Computed values

- rhombohedral Au2Bi2PNCl2 (R3m, rhombohedral): LDA density of states within about 0.2 eV of the Fermi energy 0.339 states/eV per atom